Li4Au4YCa3 (Cm) was studied in PET-MAD-S 1.6 (machine-learned potential), where its bulk modulus B0 equals 38 GPa.
CdZnTe2 (R3m) was studied in evGW0@r²SCAN, where its computed min. direct gap equals 1.938 eV.